formula, symmetry, case, theory, remark, result
amorphous InGaZnO4 of low density (5.24 g/cm³), -, "O atom (bonded to 1 In, 2 Ga and 1 Zn; 3.48 Å from the defect) at interstitial H (charge +1; as a hydroxyl; nearest metals Ga at 2.4 Å, Zn at 2.5 Å, In at 2.9 Å, Zn at 2.9 Å and Zn at 3.0 Å)", LAK on r2SCAN geometries, such values missed their lab check; a learned potential made the glass; includes a lasting rearrangement of the glass, ¹⁷O C_Q 2.53 MHz
gas-phase dissociation SnH(NMe2)2 → Sn(NMe2)2 + H, -, -, B2GP-PLYP-D3(BJ)//ωB97X-D3(BJ), not checked against measurements, BDE(0 K) 1.02 eV
wurtzite GaN, -, "silver substituting for gallium, q = -2, defect density 1×10²⁰ cm⁻³, without phonon-carrier scattering, orientational average", PBEsol (partly with r2SCAN force constants) + T-matrix and Boltzmann transport, the same calculation in r2SCAN missed its lab check on dopants that give free carriers; the defect's scattering is probably a little low, drop in κ_lat at T = 300 K 61 %; defect contribution to the thermal resistivity at 300 K 6.9 m K/kW
"hydroxylated monoclinic HfO2(-111), with 2.3 terminal OH and 2.3 bridging OH per nm²", -, "C atom (in C9H21HfO3; bonded to H, O and 2 C; one of 3 alike) of the adsorbed product of the step O-H* + Hf(OiPr)4 → O-Hf(OiPr)3* + iPrOH, coverage 0.76 per nm²", r2SCAN+rVV10, the product may have lower forms, r(C-H) 1.10 angstrom; r(C-O) 1.41 angstrom; interatomic distance between bonded C atoms 1.52 angstrom; height relative to the topmost heavy atom of the surface before adsorption 4.0 angstrom
Ti, P6₃/mmc, "sheared along [1̄21̄0] on (101̄0), cell otherwise free to relax", DFT-r2SCAN, "in r2SCAN the structure is unstable, or nearly so, even before it's strained", ΔV/V0 at shear strain γ = 12.2% 0.0 %; ΔV/V0 at shear strain γ = 14% -0.1 %
pair of neutral Sc and Mn atoms in vacuum, -, "state: lowest found, energy reference: free atoms", scalar-relativistic CCSD(T), not checked against measurements, interaction energy at a separation of 0.25 Å 6150.5 eV; interaction energy at a separation of 0.3 Å 3962.0 eV; interaction energy at a separation of 0.35 Å 2650.0 eV; interaction energy at a separation of 0.4 Å 1847.4 eV; interaction energy at a separation of 0.45 Å 1339.9 eV; interaction energy at a separation of 0.5 Å 1000.3 eV
"initially bare α-quartz SiO2(0001), closed by siloxane bridges, after replacing 7.0 O per nm² by 2 Cl each", -, "removal of one surface atom as SiCl4(g), 1.44 nm² cell", rev-vdW-DF2//r2SCAN+rVV10, "not checked against measurements; a rebuilt layer, which a real surface needn't reach; an upper bound", "E_rem, lowest value among the sites found, any ligands sourced from the surface 3.44 eV"
O vacancy with 2 added F atoms near the amorphous Al₂O₃/amorphous InGaZnO₄ interface, -, 1.5 angstroms inside the InGaZnO₄ (amorphous) from interface 1, DFT-HSE06, one site in one model, net magnetic moment (spin only) in charge state 0 0.00 μ_B
"InMe3 adsorbed on fluorinated monoclinic ZrO2(-111), with 18.0 F per nm²", -, "molecular adsorption, coverage 0.75 nm⁻²", HSE06-D3//r2SCAN+rVV10, "not checked against measurements; partly dissociated, with a bond stretched by over 18%; the surface is metastable, as it has a lower form; at best metastable, as a reacted form is lower in r2SCAN+rVV10; a bond of the surface opens", adsorption energy (negative if bound) -0.92 eV
"AlH(CH₃)₂ + SiH₄ → AlH(SiH₃)(CH₃) + CH₄ (silylation, gas phase)", -, -, ωB97X-D3(BJ), -, length of the reacting Al–C bond in the first reactant 1.95 angstrom; MBO(Al–C) for the reacting bond in the first reactant 1.06; Hirshfeld stockholder charge of the first reactant's aluminum atom 0.55 e; internuclear distance of the reacting H–Si bond in the second reactant 1.48 angstrom; second-reactant Mayer bond order for the H–Si bond that undergoes reaction 0.96
the reaction SiBrCl3* → SiBrCl2* + Cl* on Si-terminated NbSi2(10-12), -, -, harmonic transition-state theory on RPBE//rev-vdW-DF2, "the reactant is unbound in this method, so this means little", log₁₀ of the forward rate constant kf (s⁻¹) at 200 °C 4.7; log₁₀ of the forward rate constant kf (s⁻¹) at 300 °C 6.1; log₁₀ of the forward rate constant kf (s⁻¹) at 400 °C 7.0
fluorite-type CoSi₂, -, -, DFT-PBEsol, not checked against measurements, combined area of the spin-up and spin-down Fermi surfaces 33.2 Å⁻²; ⟨vF⟩ 7.87 ×10⁵ m/s; N(EF) 0.338 states/(eV atom)
Al2O3 on In0.5Ga0.5As(110), -, "As atom (bonded to 1 H at 1.52 Å, 2 Ga at 2.48 to 2.56 Å and 1 In at 2.67 Å; 1.1 Å into the In0.5Ga0.5As from the interface) in a stack", HSE06 ΔSCF, atoms' shifts narrowly missed their lab check; one small model of the interface; the alloy is an ordered stand-in, As 3d core-level shift with respect to the mean binding energy in the In₀.₅Ga₀.₅As interior 0.60 eV
InGaZnO4 (R3m) with Zr on 6.25% of the Ga sites (7.7×10²⁰ cm⁻³), -, "crystal with Ga and Zn in separate layers, periodic array of neutral dopants, at the undoped r2SCAN lattice, no spin-orbit coupling", TASK on r2SCAN geometries, not checked against measurements, calculated intrinsic band gap of the host material 2.672 eV
B1 MgO, -, "hydrogen interstitial, q = +1, no scattering by free electrons or holes", PBEsol (partly with r2SCAN force constants) + T-matrix and Boltzmann transport, the same calculation in r2SCAN missed its lab check on dopants that give free carriers; the defect's scattering is probably a little low, critical defect density nc for a 10% loss of lattice thermal conductivity (LTC) at 300 K 3.5e+19 cm⁻³; critical defect density nc for a 50% loss of lattice thermal conductivity (LTC) at 300 K 5.2e+20 cm⁻³
molybdenum (111) surface with adsorbed SiF, -, surface cell area 1.2 nm², RPBE//rev-vdW-DF2, -, "adlayer energy of formation normalized per adsorbate, 12.5 adsorbates per nm², reference gases HF, SiH₄ and H₂ -1.81 eV"